DFT results

[revTPSS] Fe₂Pb (P6₃/mmc): density of states within about 0.2 eV of the Fermi level = 0.880 states/eV per atom, spin polarisation near the Fermi level = -64.40 %, largest spin moment on one atom = 2.654 μB